Computed values

Task: estimate the r²SCAN result for Cs₂F₇RbSn₂ [#12].
Answer: average volume per atom 23.4 A^3/atom

Task: estimate the r²SCAN result for As₅Pd₆Sr₂ [#139].
Answer: ε1 at 633 nm -3.0 and optical dielectric constant (imaginary part, 633 nm) 15

Task: estimate the r2SCAN shifted to the HSE06 gap result for O₁₃P₄Y₂ [#20].
Answer: long-wavelength index of refraction 1.60, ε∞ 2.57, n at 589 nm 1.61, zero-frequency electronic birefringence Δn(0) 0.034, birefringence at a wavelength of 589 nm 0.035 and reciprocal dispersive power 74

Q: What does r²SCAN give for Ta6Ru5Pt [Immm]?
A: The colour parameter L* is 79, the CIE 1976 a* coordinate is 0.00, the b* (CIELAB color) is -3 and the C* is 3.

Q: What does r2SCAN+rVV10 give for SrCd2Cl6 [P-31m]?
A: The distance to the convex hull is 26 meV/atom, the cohesive energy per atom is 3.29 eV atom⁻¹ and the volumetric mass density is 3.59 g/cc.

Task: estimate the r2SCAN+rVV10 result for LiRb₂S₄V [#70].
Answer: 4p orbital population per Rb atom (occupied states) 6.0, barycentre of the filled part of the Rb 4p band referenced to the valence band edge Ev -9.97 eV, 3d orbital population per V atom (occupied states) 3.7, barycentre of the filled part of the V 3d band referenced to the valence band edge Ev -2.22 eV, 3p orbital population per S atom (occupied states) 4.8 and barycentre of the filled part of the S 3p band referenced to the valence band edge Ev -1.67 eV

Task: estimate the r2SCAN+rVV10 result for C14H16CuN2O6 [P21/c].
Answer: magnetization M 0.00 μ_B/atom

Q: What does r2SCAN+rVV10 give for B₃CeH₃₀N₆ [#18]?
A: The magnetic moment on the cerium atom is 0.96 μ_B.

Q: What does r2SCAN+U+rVV10 shifted to the HSE06 gap give for I₆InTi₂ [#5]?
A: The index of refraction at 34° to the a-axis for a wavelength of 589 nm is 2.24, the n at 589 nm along the indicatrix axis 34° from the crystallographic c axis is 2.35 and the refractive index along the b axis at 589 nm is 2.45.

Q: What does r²SCAN give for C₃SSe₃Y₈ [#166]?
A: The reflectivity at 450 nm is 30 %, the reflectivity at 550 nm is 31 %, the reflectivity at 633 nm is 33 % and the reflectivity at 650 nm is 32 %.

Q: What does r²SCAN give for Al₅Ir₆Nb [#71]?
A: The average volume per atom is 14.1 A^3/atom.

Task: estimate the r²SCAN result for NaO₆PdRa₃ [#167].
Answer: absolute value of the spin moment μS at the Pd site (SOC included) 0.24 μ_B and total spin moment M_spin with spin–orbit coupling (SOC) 0.95 μB per formula unit